Calculated properties

amorphous In-Zn oxide (In:Zn = 1:1), H on metal at an O vacancy holding two H (charge 0); HSE06 on r2SCAN geometries (remark: such values missed their lab check, which had only other elements; a learned potential made the glass; some sites aren't minima in HSE06; some sites include a lasting rearrangement of the glass); magnitude of the ²H NQCC C_Q, 14-site average 0.059 MHz; smallest ²H NMR quadrupolar coupling magnitude C_Q in a set of 14 sites 0.038 MHz; maximum magnitude of the ²H quadrupolar coupling constant C_Q over 14 sites 0.094 MHz; 1σ spread in the magnitude of C_Q(²H) across 14 sites 0.015 MHz; average absolute quadrupolar coupling constant C_Q of H-2, 5 sites bonded to 2 In 0.065 MHz; average absolute quadrupolar coupling constant C_Q of H-2, 3 sites bonded to 3 In 0.050 MHz
amorphous In-Ga-Zn oxide (In:Ga:Zn = 1:3:6), H on metal at an O vacancy holding two H (charge 0); r²SCAN (remark: such values missed their lab check, which had only other elements; a learned potential made the glass; some sites include a lasting rearrangement of the glass); magnitude of the ²H NQCC C_Q, 16-site average 0.062 MHz; smallest ²H NMR quadrupolar coupling magnitude C_Q in a set of 16 sites 0.032 MHz; maximum magnitude of the ²H quadrupolar coupling constant C_Q over 16 sites 0.085 MHz; 1σ spread in the magnitude of C_Q(²H) across 16 sites 0.017 MHz; mean ²H abs(C_Q), 3 sites bonded to 1 Ga and 1 Zn 0.070 MHz; mean ²H abs(C_Q), 3 sites bonded to 1 In and 1 Zn 0.043 MHz
amorphous oxide of In and Zn in the atomic ratio 1:5, H on metal at an O vacancy holding two H (charge 0); HSE06 on r2SCAN geometries (remark: such values missed their lab check, which had only other elements; a learned potential made the glass); magnitude of the ²H NQCC C_Q, 12-site average 0.062 MHz; smallest ²H NMR quadrupolar coupling magnitude C_Q in a set of 12 sites 0.043 MHz; maximum magnitude of the ²H quadrupolar coupling constant C_Q over 12 sites 0.093 MHz; 1σ spread in the magnitude of C_Q(²H) across 12 sites 0.016 MHz; mean ²H abs(C_Q), 4 sites bonded to 1 In and 1 Zn 0.061 MHz; average absolute quadrupolar coupling constant C_Q of H-2, 4 sites bonded to 2 Zn 0.062 MHz
amorphous 1:1:4 indium-gallium-zinc oxide, hydroxyl's H at an O vacancy holding two H (charge +2); HSE06 on r2SCAN geometries (remark: such values missed their lab check, which had only other elements; a learned potential made the glass; some sites aren't minima in HSE06); magnitude of the ²H NQCC C_Q, 6-site average 0.264 MHz; smallest ²H NMR quadrupolar coupling magnitude C_Q in a set of 6 sites 0.230 MHz; maximum magnitude of the ²H quadrupolar coupling constant C_Q over 6 sites 0.302 MHz; 1σ spread in the magnitude of C_Q(²H) across 6 sites 0.025 MHz
amorphous oxide of In and Zn in the atomic ratio 1:3, hydroxyl's H at interstitial H (charge +1); HSE06 on r2SCAN geometries (remark: such values missed their lab check, which had only other elements; a learned potential made the glass; some sites include a lasting rearrangement of the glass); unsigned quadrupolar coupling C_Q of the ²H nucleus, average of the 8 sites where its oxygen atom has bonds to 1 In and 2 Zn 0.238 MHz; mean magnitude of the nuclear quadrupole coupling constant C_Q of ²H over the 12 sites whose O is bonded to 3 Zn 0.219 MHz